Simulation summary

* boundary diffusion of F in hcp Ru along the (11-21)[1-100] symmetric tilt boundary: PBEsol (remark: the same calculation in r2SCAN missed its lab check) substitutional F energy relative to the most stable F site there 0.00 eV, energy of the F–vacancy complex on Ru sites above the most stable F configuration there 1.13 eV, relative energy of interstitial F, referenced to the most stable F state there 1.44 eV